Calculated properties

Compound	Space group	Functional	σ_abs/V for a small spherical nanoparticle in water at λ = 400–700 nm [μm²/μm³]	σ_abs/V for a small spherical nanoparticle in water at λ = 700–1350 nm [μm²/μm³]
GeLa2Pd4Sn3	P-4m2	DFT-r2SCAN	25	6.9
SiBiP	Cc	r2SCAN+rVV10	10	11